Simulation summary

With r²SCAN, we obtain for Ce2ZrSe5 in Pnma an other spins edge below the valence band top of 0.36 eV and an other spins edge above the conduction band bottom of 0.27 eV.
Calculations on CaAgMoCl6 in P-31c with r²SCAN+U+rVV10 yield an other spins edge below the valence band top of 0.26 eV and an other spins edge above the conduction band bottom of 0.29 eV.
With r²SCAN+U, we obtain for NiP4O11 in P-1 an other spins edge below the valence band top of 0.17 eV and an other spins edge above the conduction band bottom of 0.85 eV.
With r²SCAN+U+rVV10, we obtain for CuRh2F11 in Iba2 an other spins edge below the valence band top of 0.37 eV and an other spins edge above the conduction band bottom of 2.09 eV.
Calculations on AgNi2RuO6 in R3 with r²SCAN+U yield an other spins edge below the valence band top of 0.19 eV and an other spins edge above the conduction band bottom of 0.53 eV.
Calculations on C11H12CuMoN2O9P2 in P-1 with r²SCAN+rVV10 yield an other spins edge below the valence band top of 0.31 eV and an other spins edge above the conduction band bottom of 0.42 eV.
With r²SCAN, we obtain for Ra2AmSbO6 in R-3m an other spins edge below the valence band top of 2.35 eV and an other spins edge above the conduction band bottom of 1.72 eV.
Calculations on Tl2UBr6 in P-1 with r²SCAN+rVV10 yield an other spins edge below the valence band top of 1.46 eV and an other spins edge above the conduction band bottom of 0.87 eV.
With r²SCAN+U, we obtain for Ti3VSb2(PO4)6 in R3 an other spins edge below the valence band top of 0.74 eV and an other spins edge above the conduction band bottom of 0.08 eV.
With r²SCAN+rVV10, we obtain for Rb4LaNp3Se8 in R-3m an other spins edge below the valence band top of 1.55 eV and an other spins edge above the conduction band bottom of 0.35 eV.
Calculations on PtSc7Br12 in R-3 with r²SCAN+rVV10 yield an other spins edge below the valence band top of 0.32 eV and an other spins edge above the conduction band bottom of 0.09 eV.
With r²SCAN, we obtain for EuAlH5 in P212121 an other spins edge below the valence band top of 2.94 eV and an other spins edge above the conduction band bottom of 0.57 eV.
With r²SCAN+rVV10, we obtain for Rb3Ce2ScS6 in C2/m an other spins edge below the valence band top of 2.01 eV and an other spins edge above the conduction band bottom of 0.10 eV.
Calculations on PuCl4 in P2/c with r²SCAN+rVV10 yield an other spins edge below the valence band top of 0.54 eV and an other spins edge above the conduction band bottom of 1.13 eV.
Calculations on BaEu2PdO5 in P4/mbm with r²SCAN yield an other spins edge below the valence band top of 0.27 eV and an other spins edge above the conduction band bottom of 2.58 eV.
Calculations on CdCrPa2O8 in I-4 with r²SCAN yield an other spins edge below the valence band top of 1.31 eV and an other spins edge above the conduction band bottom of 0.41 eV.
With r²SCAN+U+rVV10, we obtain for CsNiRhBr6 in P312 an other spins edge below the valence band top of 0.00 eV and an other spins edge above the conduction band bottom of 0.02 eV.
Calculations on CuHPO4 in R-3 with r²SCAN+U yield an other spins edge below the valence band top of 0.03 eV and an other spins edge above the conduction band bottom of 0.12 eV.
With r²SCAN+U, we obtain for MgTi3V5O16 in P1 an other spins edge below the valence band top of 2.08 eV and an other spins edge above the conduction band bottom of 0.61 eV.
Calculations on KPbCeBr6 in P-31c with r²SCAN+U yield an other spins edge below the valence band top of 1.07 eV and an other spins edge above the conduction band bottom of 0.83 eV.
With r²SCAN+U, we obtain for Sm3FeO6 in Cmc21 an other spins edge below the valence band top of 0.22 eV and an other spins edge above the conduction band bottom of 1.28 eV.
Calculations on MnAl2(PO4)2(OH)2·8H2O in P-1 with r²SCAN+U yield an other spins edge below the valence band top of 1.42 eV and an other spins edge above the conduction band bottom of 0.11 eV.
With r²SCAN+rVV10, we obtain for VBr4F6 in P21/c an other spins edge below the valence band top of 0.07 eV and an other spins edge above the conduction band bottom of 0.91 eV.
Calculations on NaIn2PuBr6 in R3 with r²SCAN+U yield an other spins edge below the valence band top of 0.21 eV and an other spins edge above the conduction band bottom of 1.68 eV.